Calculated properties

## monoclinic hafnium oxide, V_O–Nb_Hf, defect charge -3, spin quantum number 1, O lattice site coordinated to 3 Hf, ⟨d⟩ = 2.08 Å, point symmetry approx. C1
hybrid DFT (HSE06) results
remark: the ground state is unsure
total net spin on hafnium atoms: 0.18 electrons
total net spin on niobium atoms: 1.51 electrons
total net spin on oxygen atoms: 0.31 electrons

## InGaZnO4 in non-crystalline form, reaction Ga-O + NH3 → Ga-NH2 + H-O of one molecule with one Ga-O bond, TS, representative 1.84 Å bond, attacked Ga with 4 O neighbours, leaving O with 2 Ga + 1 Zn neighbours at 118° and 122° to the bond
r2SCAN+rVV10 results
remark: a learned potential made the glass; other bonds change too; the attacked bond doesn't fully break
d(Ga–O) between the attacked and leaving atoms: 1.94 Å
distance between the attacked Ga and the N of the molecule: 2.31 Å
distance between the N of the molecule and the transferred H: 1.80 Å
internuclear distance r from the migrating H to the leaving-group O: 1.01 Å

## clean GaN(11-20), neutral Be atom on Ga's site, 1.14 nm² cell
RPBE//r2SCAN+rVV10 results
remark: r2SCAN+rVV10 missed its lab check; may include the trapping of the dopant's carrier
E_seg from atomic layer 5 to the outermost atomic layer (negative if favourable): -0.67 eV
layer-5-to-layer-2 segregation energy, counting atomic layers (negative means favourable): -0.15 eV
ΔE_seg from the 5th to the 3rd atomic layer (negative favours segregation): -0.04 eV
segregation energy from the fifth atomic layer to the fourth atomic layer (negative if favourable): -0.02 eV

## ordered Ga0.25Al0.75P (space group P-43m), Pd_Al, chemically ordered alloy
DD-RSH-CAM results
shortest Pd–P separation, defect charge -2: 2.38 Å
off-center distance of the Pd dopant, charge state -2: 0.01 Å

## ordered ZnSe0.25S0.75 (space group P-43m), B_i, chemically ordered alloy
DFT (r2SCAN) results
Bader charge on B for defect charge state q = +3: 1.73 e
Bader charge on B for defect charge state q = +1: 0.81 e
Bader charge on B for defect charge state q = 0: 0.43 e
Bader charge on B for defect charge state q = -1: 0.25 e

## amorphous Ga-Zn oxide (Ga:Zn = 1:1), O atom (bonded to 3 Zn; to 1 Ga and 2 Zn without the defect; 1.54 Å from the defect) at interstitial H (charge -1; as a hydroxyl; nearest metals Zn at 2.2 Å, Zn at 2.3 Å, Zn at 2.4 Å, Zn at 2.5 Å and Zn at 2.8 Å)
HSE06 on r2SCAN geometries results
remark: such values missed their lab check; a learned potential made the glass; metals trap two of the electrons; includes a lasting rearrangement of the glass
¹⁷O quadrupole coupling constant (C_Q): 2.91 MHz

## aluminum nitride, N_i–Hf_Al, charge +1, spin 1/2, about C1 symmetry, nucleus: Al with 4 N at 1.85 to 1.87 Å, 2.75 Å from the atom with the most spin
hybrid DFT (HSE06) results
remark: the isotropic part lacks core polarization
²⁷Al Fermi contact coupling A_iso: 57.1 MHz
²⁷Al anisotropic hyperfine constant b (A∥ = a + 2b): 7.27 MHz

## amorphous indium gallium zinc oxide with an atomic ratio of In:Ga:Zn = 2:1:3, O atom (bonded to 1 In and 3 Zn; 2.81 Å from the defect) at an O vacancy holding two H (charge 0; as two H on metals; the missing O was bonded to 3 In and 1 Zn; nearest metals In at 2.0 Å, In at 2.1 Å, Zn at 2.5 Å, In at 2.6 Å and Zn at 3.2 Å)
DFT (r2SCAN) results
remark: such values missed their lab check; a learned potential made the glass
¹⁷O quadrupole coupling constant (C_Q): 2.79 MHz
EFG asymmetry parameter η: 0.55

## amorphous oxide of In and Ga in the atomic ratio 1:2, O atom (bonded to 2 In and 1 Ga; 3.76 Å from the defect) at an O vacancy (charge 0; the missing O was bonded to 2 In and 2 Ga; nearest metals Ga at 1.5 Å, In at 1.8 Å, In at 2.2 Å, Ga at 2.5 Å and Ga at 3.7 Å)
LAK on r2SCAN geometries results
remark: such values missed their lab check; a learned potential made the glass
¹⁷O quadrupole coupling constant (C_Q): 5.51 MHz

## single Re adatom on clean RuAl(110)
r2SCAN+rVV10 results
remark: this method missed its lab check on barriers; the slab's magnetism may be an artefact
minimum activation energy for surface diffusion by hopping: 1.510 eV

## amorphous oxide of In and Zn in the atomic ratio 2:1, O atom (bonded to 4 In; 3.68 Å from the defect) at interstitial H (charge +1; as a hydroxyl; nearest metals Zn at 2.3 Å, Zn at 2.4 Å, In at 2.7 Å, Zn at 2.9 Å and In at 2.9 Å)
DFT (r2SCAN) results
remark: not checked against measurements; a learned potential made the glass; without the cell's charged background, about 0.2 eV higher per unit of positive charge; with the core hole its sign may differ
initial-state oxygen 1s core-electron binding energy minus its mean value in the film without defects: 0.37 eV
O 1s BE shift (initial state only, same atom, defective minus pristine): 0.10 eV

## alpha-quartz silica, Na_i–Ga_Si, charge +1, spin 1/2, about C1 symmetry, nucleus: O with 2 Si at 1.60 to 1.63 Å, 2.54 Å from the atom with the most spin
PBEsol on HSE06 geometries results
remark: HSE06, which gave the structure, may spread the hole too far
isotropic hyperfine interaction with the oxygen-17 nucleus: -7.57 MHz
¹⁷O dipolar hyperfine coupling T (A∥ = a_iso + 2T): -16.0 MHz
¹⁷O quadrupole coupling constant: -4.35 MHz
Voronoi spin population of the atom: 0.096 electrons

## Ta-N bond breaking by aqueous HF etchant on surface-oxidized Ta nitride (surface cluster model TaO(OH)2-NHTaO(OH)2), explicit solvation by 3 further H2O, 1 mol dm⁻³ etchant, mechanism in which the metal first coordinates the new ligand
r2SCAN-D4/SMD//B3LYP-D4 results
remark: this method missed its lab check; the change with temperature is unreliable; the metal has fewer neighbors than in many solids, so may react far more easily than its film; the metal may hold too few waters; ωB97M-V's barriers on metals are below measured ones; forms with a further bridge, which can be much lower, were left out
log10 of the Eyring rate constant per bond (s⁻¹) at 80 °C and 1 M etchant: 5.8

## In2O3 (space group Ia-3), bixbyite-type structure, in tension along [111], other stresses relaxed
DFT (r2SCAN) results
remark: this method missed its lab check; earlier instabilities weren't tested
ideal tensile strength σ_ideal at the first Cauchy stress maximum: 14.8 GPa

## elementary step Rh(acac)3* → Rh(CH3C(O)CHC(CH2)O)(acac)2* + H* on Rh(211) with 1.1 acac nm⁻² preadsorbed, 1.78 nm² cell, acac: acetylacetonate
optB88-vdW//rev-vdW-DF2 results
remark: the same calculation in rev-vdW-DF2 missed its lab check on clean surfaces' barriers; the barrier may be too high, as the path starts above the reactants' lowest state
E_a from the adsorbed reactant: 1.04 eV
transition-state energy relative to that on the clean surface, both referenced to the gas phase: 0.44 eV

## oxygen-vacancy–sulfur complex near the interface of an amorphous SiO2 film on amorphous InGaZnO4, 3.3 Å deep in a-InGaZnO4, measured from interface 1
HISS results
remark: one site in one model; a metastable level in HSE06; the passivant doesn't stay bonded at the defect; includes a wider rearrangement of the stack; an unsure charge correction; the same calculation in HSE06 missed its lab check
thermodynamic transition level ε(+5/+4) relative to the valence band maximum of amorphous InGaZnO4: 2.37 eV